Computed values

Crystal	Space group	Functional	Shear modulus [GPa]	Young modulus [GPa]
ordered LiIn₀.₅Ga₀.₅TeSe	No. 5	r2SCAN+rVV10	15	40